Calculated properties

[HSE06] L12 Al3Sc [Pm-3m] (remark: not checked against measurements): Fermi surface area (both spin channels included) = 23.0 Å⁻², average carrier speed at the Fermi level = 10.6 ×10⁵ m/s, N(E_F) = 0.256 states/(eV atom)
[HSE06] Mg2Cu [Fddd], cell axes in order of increasing length a, b, c (remark: not checked against measurements): Fermi surface area (both spin channels included) = 21.9 Å⁻², average carrier speed at the Fermi level = 10.9 ×10⁵ m/s, N(E_F) = 0.240 states/(eV atom)
[HSE06] SrCu2Ga [R-3m] (remark: not checked against measurements): Fermi surface area (both spin channels included) = 25.4 Å⁻², average carrier speed at the Fermi level = 9.59 ×10⁵ m/s, N(E_F) = 0.440 states/(eV atom)
[r²SCAN] AlB2-type vanadium diboride [P6/mmm] (remark: not checked against measurements): Fermi surface area (both spin channels included) = 42.1 Å⁻², average carrier speed at the Fermi level = 5.64 ×10⁵ m/s, N(E_F) = 0.404 states/(eV atom)
[RPBE] θ-copper dialuminide (remark: not checked against measurements): Fermi surface area (both spin channels included) = 40.3 Å⁻², average carrier speed at the Fermi level = 12.0 ×10⁵ m/s, N(E_F) = 0.338 states/(eV atom)
[RPBE] beta1-trinickel silicide (remark: not checked against measurements): Fermi surface area (both spin channels included) = 11.1 Å⁻², average carrier speed at the Fermi level = 1.70 ×10⁵ m/s, N(E_F) = 0.585 states/(eV atom)
[PBEsol] LaCu2 [P6/mmm] (remark: not checked against measurements): Fermi surface area (both spin channels included) = 27.8 Å⁻², average carrier speed at the Fermi level = 6.15 ×10⁵ m/s, N(E_F) = 0.585 states/(eV atom)
[HSE06] LuPt2Si2 [I4/mmm] (remark: not checked against measurements; the lattice has imaginary phonons at 295 K in one or more functionals): Fermi surface area (both spin channels included) = 27.0 Å⁻², average carrier speed at the Fermi level = 6.90 ×10⁵ m/s, N(E_F) = 0.458 states/(eV atom)
[r²SCAN] CoSn-type RhPb (remark: not checked against measurements; the lattice has imaginary phonons at 295 K in one or more functionals): Fermi surface area (both spin channels included) = 19.6 Å⁻², average carrier speed at the Fermi level = 8.42 ×10⁵ m/s, N(E_F) = 0.324 states/(eV atom)
[RPBE] L21 Pd2ScAl (remark: not checked against measurements; the lattice has imaginary phonons at 295 K in one or more functionals): Fermi surface area (both spin channels included) = 31.1 Å⁻², average carrier speed at the Fermi level = 6.43 ×10⁵ m/s, N(E_F) = 0.516 states/(eV atom)
[LAK] L10 PtZn [P4/mmm] (remark: not checked against measurements): Fermi surface area (both spin channels included) = 28.7 Å⁻², average carrier speed at the Fermi level = 12.9 ×10⁵ m/s, N(E_F) = 0.206 states/(eV atom)
[LAK] Cu [Fm-3m] (remark: not checked against measurements): Fermi surface area (both spin channels included) = 46.4 Å⁻², average carrier speed at the Fermi level = 11.6 ×10⁵ m/s, N(E_F) = 0.283 states/(eV atom)
[RPBE] Pt2Al3 [P-3m1] (remark: not checked against measurements): Fermi surface area (both spin channels included) = 17.5 Å⁻², average carrier speed at the Fermi level = 10.2 ×10⁵ m/s, N(E_F) = 0.181 states/(eV atom)
[PBEsol] MnP-type palladium monosilicide [Pnma] (remark: not checked against measurements): Fermi surface area (both spin channels included) = 22.2 Å⁻², average carrier speed at the Fermi level = 8.06 ×10⁵ m/s, N(E_F) = 0.257 states/(eV atom)
[r2SCAN + spin-orbit coupling] C14 ReBe2 (remark: not checked against measurements): Fermi surface area (both spin channels included) = 30.3 Å⁻², average carrier speed at the Fermi level = 6.08 ×10⁵ m/s, N(E_F) = 0.330 states/(eV atom)
[TASK] ZrNi2Al5 [I4/mmm] (remark: not checked against measurements): Fermi surface area (both spin channels included) = 17.9 Å⁻², average carrier speed at the Fermi level = 6.36 ×10⁵ m/s, N(E_F) = 0.267 states/(eV atom)
[PBEsol] epsilon1-copper germanide [Pmmn], a < b setting (remark: not checked against measurements): Fermi surface area (both spin channels included) = 32.2 Å⁻², average carrier speed at the Fermi level = 9.33 ×10⁵ m/s, N(E_F) = 0.273 states/(eV atom)
[TASK] Nb (niobium) (remark: not checked against measurements): Fermi surface area (both spin channels included) = 77.2 Å⁻², average carrier speed at the Fermi level = 7.37 ×10⁵ m/s, N(E_F) = 1.32 states/(eV atom)
[HSE06] L12 Mg3In (remark: not checked against measurements): Fermi surface area (both spin channels included) = 32.8 Å⁻², average carrier speed at the Fermi level = 13.1 ×10⁵ m/s, N(E_F) = 0.357 states/(eV atom)
[RPBE] LuNi2Ge2 [I4/mmm] (remark: not checked against measurements): Fermi surface area (both spin channels included) = 27.6 Å⁻², average carrier speed at the Fermi level = 5.19 ×10⁵ m/s, N(E_F) = 0.656 states/(eV atom)
[HSE06] L21 ScNi2Ga (remark: not checked against measurements; this method has a lower state, which isn't used): Fermi surface area (both spin channels included) = 35.7 Å⁻², average carrier speed at the Fermi level = 6.83 ×10⁵ m/s, N(E_F) = 0.442 states/(eV atom)
[LAK] B2 AuZn [Pm-3m] (remark: not checked against measurements; the lattice has imaginary phonons at 295 K in one or more functionals): Fermi surface area (both spin channels included) = 36.8 Å⁻², average carrier speed at the Fermi level = 16.0 ×10⁵ m/s, N(E_F) = 0.223 states/(eV atom)
[r²SCAN] RhSi (rhodium silicide) [Pnma] (remark: not checked against measurements): Fermi surface area (both spin channels included) = 10.7 Å⁻², average carrier speed at the Fermi level = 3.74 ×10⁵ m/s, N(E_F) = 0.266 states/(eV atom)
[r²SCAN] Nb3Be2 [P4/mbm] (remark: not checked against measurements): Fermi surface area (both spin channels included) = 32.6 Å⁻², average carrier speed at the Fermi level = 3.85 ×10⁵ m/s, N(E_F) = 0.828 states/(eV atom)
[r2SCAN + spin-orbit coupling] V3PN [Cmcm] (remark: not checked against measurements): Fermi surface area (both spin channels included) = 26.4 Å⁻², average carrier speed at the Fermi level = 3.13 ×10⁵ m/s, N(E_F) = 0.633 states/(eV atom)
[LAK] Mo (molybdenum) (remark: not checked against measurements): Fermi surface area (both spin channels included) = 47.3 Å⁻², average carrier speed at the Fermi level = 9.60 ×10⁵ m/s, N(E_F) = 0.517 states/(eV atom)
[PBEsol] TiSi2-type titanium digermanide, cell axes in order of increasing length a, b, c (remark: not checked against measurements): Fermi surface area (both spin channels included) = 22.0 Å⁻², average carrier speed at the Fermi level = 6.80 ×10⁵ m/s, N(E_F) = 0.355 states/(eV atom)
[HSE06] CaRh2Ge2 [I4/mmm] (remark: not checked against measurements): Fermi surface area (both spin channels included) = 16.4 Å⁻², average carrier speed at the Fermi level = 8.65 ×10⁵ m/s, N(E_F) = 0.219 states/(eV atom)
[LAK] fluorite-type cobalt disilicide [Fm-3m] (remark: not checked against measurements): Fermi surface area (both spin channels included) = 32.5 Å⁻², average carrier speed at the Fermi level = 8.13 ×10⁵ m/s, N(E_F) = 0.319 states/(eV atom)
[PBEsol] A15 Mo3Ge (remark: not checked against measurements): Fermi surface area (both spin channels included) = 32.5 Å⁻², average carrier speed at the Fermi level = 6.27 ×10⁵ m/s, N(E_F) = 0.489 states/(eV atom)
[LAK] Li2PdGa [F-43m] (remark: not checked against measurements): Fermi surface area (both spin channels included) = 37.4 Å⁻², average carrier speed at the Fermi level = 9.95 ×10⁵ m/s, N(E_F) = 0.338 states/(eV atom)
[RPBE] fluorite-type PtIn2 (remark: not checked against measurements): Fermi surface area (both spin channels included) = 30.7 Å⁻², average carrier speed at the Fermi level = 11.2 ×10⁵ m/s, N(E_F) = 0.412 states/(eV atom)